Computed values

1. 4H-SiC (space group P63mc), interstitial Al, 4H polytype, charge +1: r²SCAN Al-Si bond length (2 nearest Si atoms) 2.36 Å, force constant k of the Al–Si stretch (2 nearest Si atoms) 9.5 eV/Å², Al–Si distance (3rd to 4th nearest Si atoms) 2.41 Å, k_stretch(Al–Si) for the 3rd–4th nearest Si 8.0 eV/Å², separation between aluminum and its 5th closest neighboring silicon atom 2.49 Å, Al–Si stretching force constant for the 5th nearest Si atom 5.4 eV/Å²